Calculated properties

thermal ALD of CuAl2 on Al/Cu-terminated θ-CuAl2(101) from [Cu(Me-amd)]2, then Al(N(CH3)2)3, then H2, doses: 10 Pa for 2 s then 100 Pa for 10 s then 100 Pa for 10 s, with 5 s purges, Me-amd: N,N'-dimethylacetamidinate; a mean-field microkinetic model on RPBE//rev-vdW-DF2 (worse than guessing on published processes) (remark: this model missed its lab check; growth from the precursor alone may be false; the precursor already loosens a ligand as it lands; the model has no sink for the precursor's carbon, so any that stays limits growth; saturation is unsure, as dense layers rebuild the surface; self-limited growth, off the film's composition, with solid C favoured); net growth per cycle of aluminum at a deposition temperature of 200 °C: 0.00 atoms/nm²; net growth per cycle of copper at a deposition temperature of 200 °C: 1.9 atoms/nm²